When the splitting of a free GeOI₂ molecule into neutral GeI₂ and O fragments is calculated with ωB97M-V//ωB97X-D3(BJ) (remark: not checked against measurements), the ΔE_diss(0 K) is 3.41 eV.
We ran r²SCAN on interstitial Ge in diamond cubic Si (Fd-3m) (net spin 0 μB at charge +2 and 1 μB at charge +1) (remark: one charge is never the lowest (negative U)) and found that its configuration-coordinate difference ΔQ between the q = +2 and q = +1 equilibrium geometries is 2.86 amu^½ Å and its ΔR_max between charge states +2 and +1 is 0.31 angstrom.
We ran ωB97M(2) with measured sublimation enthalpies and rev-vdW-DF2's formation energy of the solid on the reaction [NiCl2]2(g) + 4 Si2Cl6(g) → Ni2Si(s) + 7 SiCl4(g) (remark: the same calculation in ωB97M-V missed its lab check) and found that its ΔH_298K for the reaction is -6.22 eV.
When the aqueous cleavage of the Si-O bond of Si(CH2Cl)(OH)2-OSiH3 (a cluster model of a low-k film or a silane's monolayer) by HF (3 further explicit waters, etchant at 1 mol/L, associative path) is calculated with ωB97M-V/SMD//B3LYP-D4 (remark: this method missed its lab check; in ωB97M-V/SMD it lies below a neighboring minimum, so is no barrier from that side), the relative Gibbs energy of TS2 (hydrogen transfer, 25 °C, separated reactants as zero) is 42.6 kJ mol⁻¹ and the Gibbs free energy change from the isolated reactants to transition state 3 (silicon–oxygen bond scission) at 25 °C is 40.1 kJ mol⁻¹.
We ran PBE0-D3(BJ)//ωB97X-D3(BJ) on the gas-phase dissociative electron attachment e⁻ + SiH2(SMe2) → SiH(SMe2)⁻ + H (remark: not checked against measurements) and found that its thermochemical threshold Eth(0 K) is 2.64 eV.
We ran ωB97M(2)//PBE0-D3(BJ) on the gas-phase reaction Li(hfac) → Li + hfac (hfac: hexafluoroacetylacetonato) (remark: not checked against measurements) and found that its bond dissociation enthalpy at 298 K is 526.5 kJ mol⁻¹.
We ran r2SCAN+rVV10 on a van der Waals stack of 5 WS₂ sheets in the order AbA, BcB, AbA, CaC, AbA (sites lettered from the bottom, anions in capitals) (remark: not checked against measurements) and found that its conduction-band minimum (CBM) located 0.53 of the way from Γ to K, measured from the upper-surface vacuum level is -4.065 eV, its projected weight of the lowest-energy conduction band state on layer 1 from the bottom is 4 %, its projected weight of the lowest-energy conduction band state on layer 2 from the bottom is 12 %, its projected weight of the lowest-energy conduction band state on layer 3 from the bottom is 30 %, its projected weight of the lowest-energy conduction band state on layer 4 from the bottom is 41 % and its projected weight of the lowest-energy conduction band state on layer 5 from the bottom is 13 %.
When the reaction CH3CH2CO* + O* → CH3CHCO* + OH* on Co(0001) is calculated with RPBE//rev-vdW-DF2 (remark: not checked against measurements), the ΔrE for separately adsorbed species is 0.54 eV.
We ran PBE0-D3(BJ) on the gas-phase reaction ZrCl4(NH2Me) → ZrCl4 + MeNH2 (remark: not checked against measurements) and found that its bond dissociation enthalpy at 298 K is 102.8 kJ mol⁻¹ and its reaction entropy ΔSr (298 K, 1 bar) is 149 J/(mol K).
We ran r2SCAN+rVV10 on Pca2₁ ZrO₂ with Ga on 3.12% and Ta on 3.12% of the cation sites (stress-free, one quasi-random Zr30GaTaO64 cell, uniform polarization reversal through the tetragonal structure) (remark: this method missed its lab check; real films switch at far lower fields) and found that its forward-switching intrinsic Ec, from the steepest gradient of the energy–polarization path is 7.4 MV/cm and its intrinsic switching field from the maximum slope of the energy path, backward is 8.6 MV/cm.
When an O atom (bonded to 4 In; 3.63 Å from the defect) at an O vacancy holding one H (charge +1; as H on metal; the missing O was bonded to 4 In; nearest metals In at 2.2 Å, In at 2.3 Å, In at 2.4 Å, In at 2.5 Å and In at 3.7 Å) in a-In-Ga-O (cation ratio In:Ga = 1:1) is calculated with LAK on r2SCAN geometries (remark: such values missed their lab check; a learned potential made the glass), the nuclear quadrupole coupling constant C_Q of ¹⁷O is 1.94 MHz.
When ZrO₂ (polar orthorhombic Pca2₁) doped with Be on 3.12% of the cation sublattice and charge-balanced by vacancies on 1.56% of O sites ((111) film at -2% biaxial strain, one quasi-random Zr31BeO63 cell, single domain, axis 1 the long one and 3 along the polarization as counted from fluorite) is calculated with r²SCAN (remark: not checked against measurements), the e33 is -2.18 C/m², the e31 is -1.37 C/m², the e32 is -1.92 C/m², the e15 is -0.13 C/m² and the e24 is 0.68 C/m².
When gaseous SbCl2(OMe)⁺ (doublet, cation of: dichloro(methoxo)antimony) is calculated with ωB97X-D3(BJ), the zero-point energy is 1.119 eV, the minimum harmonic frequency ω_min is 33 cm^-1 and the highest harmonic frequency is 3175 cm^-1.
When Ge substituting for Ga in free-standing monolayer GaTe is calculated with HSE06 (remark: such sites, shapes and spins missed their lab check), the total spin moment, charge state -1 is 0.0 μB, the separation between the Ge atom and its closest neighbour, Ga, for q = -1 is 2.56 angstrom and the Bader partial charge on the Ge atom, cell charge -1 is 0.32 e.
When the elementary step HI* + O* → OH* + I* on Mo₃Si(110) with Si termination is calculated with optB88-vdW//rev-vdW-DF2 (remark: the same calculation in rev-vdW-DF2 missed its lab check; the top lies below the separated reactants or products), the activation energy Ea (reference: reactants adsorbed separately) is -0.02 eV.
We ran PBEsol ΔSCF on r2SCAN+rVV10 geometries on an N atom (bonded to 2 C and Ta; N-C 1.45 to 1.46 Å, N-Ta 1.98 Å) of intact adsorbed Ta(NMe2)5 on bare CoSi2(111), ending in a Si-Co-Si trilayer (coverage 0.91 per nm²) (remark: not checked against measurements; at best metastable, as a reacted form is lower; the hole is probably overscreened in this small cell; a charge-transfer final state, so the main line may lie higher) and found that its core-level N 1s binding-energy shift (relative to N bonded to 2 C and Ta in gaseous Ta(NMe2)5, 1.45, 1.45 and 1.98 Å from its heavy neighbours, after adding the adsorbate-free surface's work function) is 1.03 eV.
We ran a mean-field microkinetic model on optB88-vdW//rev-vdW-DF2 (worse than guessing on published processes) on thermal ALD of Al3Sc on Al/Sc-terminated Al3Sc(111) from ScBr3, then Al(CH3)3 (doses: 10 Pa for 2 s then 100 Pa for 10 s, with 5 s purges) (remark: this model missed its lab check; saturation is unsure, as dense layers rebuild the surface; the cycles deposit an excess of the co-reactant's metal, with solid C favoured; the co-reactant alone keeps depositing its own metal) and found that its net growth per cycle (GPC) of Al at 400 °C is 1.0 atoms/nm² and its net growth per cycle (GPC) of Sc at 400 °C is 0.00 atoms/nm².
When surface decomposition of Mo(CO)* to Mo* + CO* over Mo(321) is calculated with RPBE//rev-vdW-DF2 (remark: this method puts whole depositions too far uphill), the ΔrE for separately adsorbed species is 0.07 eV.
We ran r2SCAN+rVV10 on a Pca2_1 Hf₀.₅Zr₀.₅O₂ (011) slab in vacuum (8 cation layers) (polar axis c, Hf and Zr in alternate planes, with 3 HCl taken up on each face per 37 Å² cell) (remark: not checked against measurements; it may have no barrier to the lower form; only metastable) and found that its mean cation–anion bond length in cation layer 7 (numbered from the positively polarized face) is 2.118 angstrom and its mean cation–anion bond length in cation layer 8 (numbered from the positively polarized face) is 2.219 angstrom.
When C at the Σ3(111)[11̄0] coherent twin boundary in fcc Cu (interstitial, 1.51 solute atoms per nm²) is calculated with LAK + Landauer transport (remark: the same calculation in r2SCAN missed its lab check on pure metals' clean boundaries; the solute hardly binds there; the solute's site lies off the boundary plane; may not be converged), the excess specific resistance relative to the clean boundary is 0.205 fΩ m², the resistance–area product (RA) is 0.232 fΩ m², the average probability of electron reflection is 20.6 % and the ballistic Landauer conductance per unit area is 0.8857 ×10¹⁵ S/m².
We ran HSE06 on r2SCAN geometries on the 3C polytype of SiC (F-43m) with antimony substituting for 3.7% of the silicon at a dopant density of 1.8×10²¹ cm⁻³ (periodic array of neutral dopants, at the undoped r2SCAN lattice, no spin-orbit coupling) (remark: not checked against measurements) and found that its number of conduction-band electrons per donor is 1 and its calculated intrinsic band gap of the host material is 2.224 eV.
We ran r2SCAN+rVV10 on a free-standing (001) film of 4 cation layers cut from tetragonal (P42/nmc) HfO2 (indexed on a 3.6 × 3.6 × 5.2 Å cell, in-plane lattice relaxed, with areas as cut, bare) (remark: not checked against measurements; the film left that phase as it relaxed, and what it became depends on the search) and found that its layer-averaged bond length for cation layer 1 (layer 1 outermost, both faces averaged) is 2.060 angstrom and its layer-averaged bond length for cation layer 2 (layer 1 outermost, both faces averaged) is 2.110 angstrom.
When wz-Al₀.₇₅Sc₀.₂₅N:Zn,Si with 2.08% Zn and 2.08% Si as percentages of all cation sites (stress-free, one quasi-random Al34Sc12SiZnN48 cell, uniform polarization reversal through the layered hexagonal structure) is calculated with r2SCAN+rVV10, the mean anion travel with respect to the cation sublattice is 1.104 angstrom and the path-averaged dynamical charge of the anion is -3.00 e.
When SiCl₂CH₃ adsorbed on Si-terminated IrSi(011) (axes b < a < c) is calculated with RPBE//rev-vdW-DF2 (remark: the same calculation in rev-vdW-DF2 missed its lab check), the ΔEf [CH₄(g)/SiH₄(g)/HCl(g)/H₂(g) reference] is -1.80 eV.